[DD-r2SCAN + one-dimensional multiphonon theory with HSE06 coupling] alpha-quartz silica, hydrogen at an interstitial site complexed with a nitrogen dopant on an oxygen site, total magnetic moment 1 μB for q = +1 and 0 μB for q = 0 (remark: such values missed their lab check badly, and real capture can be far faster): direct multiphonon-emission cross section for valence-band hole capture at 300 K, q = 0 = 2.6e-19 cm²
[LDA] polar orthorhombic (Pca21) Hf0.5Zr0.5O2 with Ca on 6.25% of the cation sites and Ta on 12.5% of the cation sites, stress-free, one quasi-random Hf13Zr13Ta4Ca2O64 cell (remark: not checked against measurements): direction-averaged optical permittivity = 5.37
[rev-vdW-DF2] reaction Ta(NH2)(Cp)* → Ta(NH2)* + (Cp)* on N-terminated ε-TaN(10-11) (remark: the saddle has no imaginary mode on a rigid slab; the surface itself rearranges): Ta-C bond length in the transition state (breaking bond) = 3.13 Å, net charge on the adsorbate at the saddle point (Bader partitioning) = 0.12 e, ΔE_ZPE‡ for the forward reaction = -0.01 eV
[HISS] oxygen vacancy (V_O) close to the interface of indium-terminated InP(001) with Al2O3, 0.1 Å into the amorphous Al2O3 from interface 1, the upper cation-terminated (001) face of InP against Al2O3, at a site bonded to 1 Al + 2 In, Fermi level at the VBM of InP, against O2 molecules (remark: one site in one model; includes a wider rearrangement of the stack; not converged with the cell's size; a lower structure may be missing; not checked against measurements): formation energy, charge state +2 = 3.49 eV
[r2SCAN on HSE06 geometries] ferroelectric orthorhombic hafnia, zirconium dopant on a hafnium site complexed with an yttrium dopant on a hafnium site, charge 0, spin 1/2, about C1 symmetry, nucleus: Y with 7 O at 2.15 to 2.43 Å, part of the defect, 4.67 Å from the atom with the most spin (remark: the electron may be partly the host's own): ∫(ρ↑ − ρ↓) dV over the atom's Voronoi cell = 0.003 electrons
[r²SCAN] amorphous 3:1:2 indium-gallium-zinc oxide, O atom (bonded to 2 In, 1 Ga and 1 Zn; 3.49 Å from the defect) at interstitial H (charge -1; as a hydroxyl; nearest metals Ga at 2.6 Å, In at 2.7 Å, In at 2.7 Å, Zn at 2.8 Å and Zn at 2.8 Å) (remark: such values missed their lab check; a learned potential made the glass; metals trap two of the electrons, and in HSE06 such forms are almost never as stable as charge +1; includes a lasting rearrangement of the glass): nuclear quadrupole coupling constant C_Q of ¹⁷O = 2.89 MHz, asymmetry parameter of the nuclear quadrupole interaction = 0.38
[r²SCAN] wurtzite GaN (space group P63mc), interstitial Be, charge +2, atom: Be with 3 N at 1.68 Å and 6 Ga at 2.26 to 2.60 Å, part of the defect: ground-state Bader charge of Be = 1.68 e
[PBEsol on HSE06 geometries] w-aluminum nitride, platinum dopant on an aluminum site, charge -2, spin 1/2, about C1 symmetry, nucleus: Al with 4 N at 1.82 to 1.90 Å, 3.02 Å from the atom with the most spin (remark: the isotropic part lacks core polarization): ²⁷Al isotropic hyperfine coupling constant = 16.5 MHz, ²⁷Al dipolar hyperfine coupling b (A_∥ = a_iso + 2b) = 1.65 MHz
[ωB97M-V/SMD//B3LYP-D4] the aqueous cleavage of the Si-H bond of Si(OSiH3)(SiH3)2-H (a cluster model of silicon's native oxide) by OH⁻ with N(CH3)4⁺, 3 further explicit waters, etchant at 1 mol/L, its parts already together, associative path (remark: this method missed its lab check; the change with temperature is unreliable; rough, as its top isn't a saddle): free energy of activation ΔG_act (80 °C, max. rise from reactants or any prior minimum) = 44.9 kJ mol⁻¹, log10 of the reaction rate per bond in 1/s from the Eyring equation at 80 °C with the preassociated etchant complex at 1 M = 6.2
[r2SCAN on HSE06 geometries] theta-aluminum oxide (space group C2/m, No. 12), nitrogen dopant on an oxygen site complexed with a fluorine dopant on an oxygen site, charge +1, spin 1/2, on the O site with 3 Al at a mean 1.83 Å and the O site with 3 Al at a mean 1.79 Å, about C1 symmetry, nucleus: Al with 3 O at 1.75 to 1.79 Å and 1 N at 1.83 Å, 1.83 Å from the atom with the most spin: ²⁷Al nuclear quadrupole coupling constant (NQCC) = 5.11 MHz, ∫(ρ↑ − ρ↓) dV over the atom's Voronoi cell = 0.002 electrons
[HSE06] interstitial O near the a-HfO2/a-InGaZnO4 interface, 6.1 Å into the amorphous InGaZnO4 from interface 1, bonded to 1 In + 1 O + 1 Zn at charge 0, bonded to 3 Ga + 1 In at charge -2 (remark: one site in one model): total spin magnetisation in charge state 0 = 0.00 μB, shortest bond distance from the O atom, to a neighboring O, charge state 0 = 1.477 Å, IAO partial charge on O (charge state 0) = -0.59 e
[HSE06-D3(BJ)//r2SCAN+rVV10] bare MgO(100), reaction H2S → SH* + H* (dissociative adsorption), 1.41 nm² cell (remark: not checked against measurements): E_ads of the unreacted molecule (negative = bound) = -0.49 eV, reaction energy with the separated reactants as the zero of energy, to the product = -0.82 eV
[HSE06] amorphous 2:1:2 indium-gallium-zinc oxide, O vacancy holding one H (charge 0; as H on metal; the missing O was bonded to 2 In and 2 Zn; nearest metals Zn at 1.9 Å, In at 2.1 Å, In at 2.3 Å, Zn at 2.4 Å and Ga at 2.7 Å) (remark: not checked against measurements; a learned potential made the glass; it may ionize in a larger cell): energy above the average of the two neighbouring charge states (positive values indicate a form that is never stable) = 2.71 eV
[HSE06-D3(BJ)//r2SCAN+rVV10] wurtzite ZnO(10-10), hydroxylated with 3.0 nm⁻² terminal OH, 3.0 nm⁻² bridging OH and 3.0 nm⁻² H2O, reaction O-H* + SiH3(NiPr2) → O-SiH3* + HNiPr2 (first ligand exchange), lateral cell area of 1.34 nm² (remark: r2SCAN+rVV10 missed its lab check on barriers; a higher saddle may lie on the way; a lower path may exist; the path ends above the lowest product, and the step's own rise may be far lower; the saddle covers only a later part of the step; the saddle may be that of another motion): max(E_j − E_i) over all states i and later states j of the reaction path, including the desorbed state = 0.85 eV
[r2SCAN+rVV10//rev-vdW-DF2] MoO2Cl2* → MoOCl2* + O* on Mo(321) precovered with 5.4 Si/nm², lateral cell area: 1.11 nm² (remark: the same calculation in rev-vdW-DF2 missed its lab check on clean surfaces' barriers): transition-state energy relative to the gas-phase reactant = -3.93 eV, change in transition-state energy from the clean surface, with both energies relative to the gas = 2.63 eV
[transition-state theory on RPBE//r2SCAN+rVV10] amorphous Ta2O5 with 4.7×10¹⁴ OH/cm², reaction O-AlMe(OiPr)* + H2O → O-Al(OH)(OiPr)* + CH4 (co-reactant's ligand exchange; following O-H* + AlMe2(OiPr) → O-AlMe(OiPr)* + CH4; the grafted Al is bonded to one O and one OH of the surface), lateral cell area of 1.27 nm² (remark: r2SCAN+rVV10 missed its lab check on barriers; one patch of a glass that a learned potential made): log rate (base 10, s⁻¹ per free site) with the gas at 1 Torr as the initial state, at 100 °C = -5.3, log rate (base 10, s⁻¹ per free site) with the gas at 1 Torr as the initial state, at 200 °C = -3.8, log rate (base 10, s⁻¹ per free site) with the gas at 1 Torr as the initial state, at 300 °C = -2.8, log rate (base 10, s⁻¹ per free site) with the gas at 1 Torr as the initial state, at 400 °C = -2.0, common logarithm of the rate constant in s⁻¹ for the adsorbed reactant to cross the barrier at 100 °C = 2.5, common logarithm of the rate constant in s⁻¹ for the adsorbed reactant to cross the barrier at 200 °C = 4.7
[r²SCAN] hafnium silicate (HfSiO4) (space group I4_1/amd, No. 141), bismuth dopant on a hafnium site, charge +1, atom: O with 1 Si at 1.65 Å, 1 Bi at 2.14 Å and 1 Hf at 2.26 Å, 2.1 Å from the defect: ground-state Bader charge of O = -1.38 e, change in O Bader charge relative to the perfect crystal = 0.10 e
[r2SCAN on r2SCAN+rVV10 geometries] free-standing (101) slab of tetragonal (P42/nmc) ZrO2 with 6 cation layers, indexed on a 3.6 × 3.6 × 5.2 Å cell, with 2 H2O taken up on each face, doped with 1 La for Zr and 1 interstitial H per 45 Å² cell, dopants in the middle layers (remark: not checked against measurements; sensitive to the arrangement of H): magnitude of the change in the vacuum-level step ΔE_vac due to doping = 0.60 eV
[r2SCAN+rVV10] one Sc atom on a free-standing octahedral (1T) HfS2 monolayer missing one S atom from the upper face and a nearest S atom from the lower face (remark: this method missed its lab check): transition-state energy for penetration relative to the free atom = -2.80 eV, ΔE_TS for passing through the sheet (ref. bulk Sc) = 1.39 eV, energy relative to an adatom on the pristine sheet at the transition state for passing through = 1.45 eV
[r2SCAN+rVV10 on rescaled rev-vdW-DF2 geometries] subsurface oxygen occupying an interstitial position in Ru(10-11), oxygen overlayer of 4.5 atoms/nm² (3 per cell), most loosely bound atom at its most stable interstitial site 2.15–4.3 Å deep, others left adsorbed (remark: the same calculation in rev-vdW-DF2 missed its lab check on pure metals): E_rel with respect to O_ads = 3.90 eV
[PBEsol on HSE06+D3(BJ) geometries] amorphous HfO2/monolayer MoS2 stack, O dangling bond (backed by two Hf) (charge -1; 1.2 Å into the amorphous HfO2 from the interface; nearest its centre are O at 0.0 Å, Hf at 2.0 Å and Hf at 2.0 Å) in a stack (remark: atoms' shifts narrowly missed their lab check; one small model of the interface): initial-state Hf 4f XPS shift produced by the defect at a single atomic site 3.6 Å from its center = -0.21 eV, initial-state Hf 4f XPS shift produced by the defect at a single atomic site 3.8 Å from its center = -0.23 eV, initial-state O 1s XPS shift produced by the defect at a single atomic site 3.9 Å from its center = -0.31 eV
[a mean-field microkinetic model on RPBE//rev-vdW-DF2 (worse than guessing on published processes)] plasma-free ALD of Rh metal on Rh(111) by successive pulses of [RhCl(CO)2]2, HI and H2, doses: 10 Pa for 2 s then 100 Pa for 10 s then 100 Pa for 10 s, with 5 s purges (remark: this model missed its lab check; the model has no sink for the precursor's carbon, so any that stays limits growth; self-limited growth): net Rh atom uptake per ALD cycle at 100 °C = 1.9 atoms/nm²
[HISS] Ge dangling bond (backed by two Ge and one Si) with N in place of the Ge near the interface of SiO2 on relaxed Si0.25Ge0.75(001), Si0.25Ge0.75 side of interface 2, d = 0.5 Å (remark: one site in one model; not checked against measurements): passivation reaction energy (negative if exothermic) exchanging atoms with N2 molecules and Ge (Fermi level at mid-gap of Si0.25Ge0.75) = 0.83 eV
[HSE06] vacant Si site near the interface between a SiO2 overlayer and Si0.75Ge0.25(001) constrained to the in-plane lattice of Si, distance into Si0.75Ge0.25 from interface 1: 3.5 Å, first coordination shell of 1 Ge and 3 Si (remark: one site in one model; a nearby site is lower; a lower state of another sort isn't counted; includes a wider rearrangement of the stack; not converged with the cell's size; this method missed its lab check): U_eff (q = 0) = 0.81 eV, U_eff (q = -1) = 0.32 eV
[r2SCAN+rVV10] amorphous GeSe2, one Ne atom, at one cell's lowest site, centred 3.64 Å from the nearest atom of the undisturbed glass, closest contact Ne to Se 3.65 Å (remark: not checked against measurements; a learned potential made the glass): incorporation energy E_inc (free-gas reference, negative means bound) = -0.12 eV, zero-point energy (ZPE) contribution to the energy of solution = 0.01 eV
[binary-encounter-Bethe (BEB) theory on G0W0 levels//ωB97X-D3(BJ)] gaseous SnHF, name: fluorohydridotin (remark: not checked against measurements): Maxwellian EII rate coefficient at kT_e = 2 eV = 2.3e-16 m³/s, Maxwellian EII rate coefficient at kT_e = 3 eV = 1.6e-15 m³/s, Maxwellian EII rate coefficient at kT_e = 5 eV = 9.4e-15 m³/s, Maxwellian EII rate coefficient at kT_e = 10 eV = 4.4e-14 m³/s
[HSE06 on r2SCAN+rVV10 geometries] 8-formula-unit SrHfO3 perovskite supercell with 2 Sn substituted for Hf, one quasi-random structure, cell and atomic positions fully optimized (remark: not checked against measurements): E − 0.75 E(perovskite SrHfO3) − 0.25 E(perovskite SrSnO3) = -20.2 meV per formula unit
[transition-state theory on r2SCAN+rVV10] (100) LiF, ligand transfer F* + SiI4 → I* + SiFI3, which hands I to a top Li atom (originally bonded to 5 F), A = 1.18 nm² per surface cell (remark: this method missed its lab check on barriers; the products lie above the transition state): lg(r/s⁻¹) per free surface site at 150 °C, starting from the gas at a pressure of 1 Torr = -7.2, lg(r/s⁻¹) per free surface site at 250 °C, starting from the gas at a pressure of 1 Torr = -5.8, lg(r/s⁻¹) per free surface site at 350 °C, starting from the gas at a pressure of 1 Torr = -4.8, lg(k/s⁻¹) at 150 °C, reactant already adsorbed = 0.1, lg(k/s⁻¹) at 250 °C, reactant already adsorbed = 2.5, lg(k/s⁻¹) at 350 °C, reactant already adsorbed = 4.1
[r2SCAN on HSE06 geometries] ZrSiO4 (space group I41/amd), vacancy of O next to a vacancy of O, charge -1, spin 1/2, about C2 symmetry, nucleus: O with 1 Si at 1.63 Å and 2 Zr at 2.14 to 2.27 Å, 4.03 Å from the atom with the most spin, mean of 2 alike (remark: this charge is never the stable one; in a test radical the isotropic part was over 25% off the all-electron value): isotropic ¹⁷O hyperfine constant A_iso = -3.31 MHz, ¹⁷O dipolar hyperfine coupling T (A∥ = a_iso + 2T) = -0.43 MHz
[LAK on r2SCAN geometries] amorphous 2:1:1 indium-gallium-zinc oxide, O atom (neighbours Ga at 1.84 Å (which has 4 O), In at 2.12 Å (4 O), In at 2.18 Å (5 O); 3.22 Å from the defect) at an O vacancy with one H 2.3 Å away (charge 0; as H on metal; the missing O was bonded to 4 In; the metals nearest to the vacant site are In at 1.9 Å, In at 2.3 Å, In at 2.6 Å, In at 2.8 Å and In at 3.5 Å) (remark: not checked against measurements; a learned potential made the glass; this form is never the stable one in HSE06): ¹⁷O isotropic hfcc = -61.8 MHz, oxygen-17 principal hyperfine parameter A of smallest magnitude = -52.0 MHz, principal value of A(¹⁷O) with the second-largest magnitude = -52.1 MHz, principal value of A(¹⁷O) with the largest magnitude = -81.2 MHz
[r2SCAN on HSE06 geometries] diamond (carbon), oxygen on a lattice site complexed with beryllium on a lattice site, charge -1, spin 1/2, about Cs symmetry, nucleus: C with 4 C at 1.48 to 1.55 Å, 1.48 Å from the atom with the most spin, mean of 2 alike: ∫(ρ↑ − ρ↓) dV over the atom's Voronoi cell = -0.008 electrons
[PBE0-D3(BJ)/SMD//B3LYP-D4] aqueous oxidation of the Si-P bond of SiH2(OH)-PH2 (a cluster model of phosphorus-doped silicon) by H2SO5, extra explicit H2O: 3, etchant: 1 M and preassociated, oxidation: multistep (remark: this method missed its lab check; B3LYP-D4 and ωB97M-V disagree, so the saddle may be misplaced): free energy of activation ΔG_act (25 °C, max. rise from reactants or any prior minimum) = 65.0 kJ mol⁻¹, log10 of the reaction rate per bond in 1/s from the Eyring equation at 25 °C with the preassociated etchant complex at 1 M = 1.4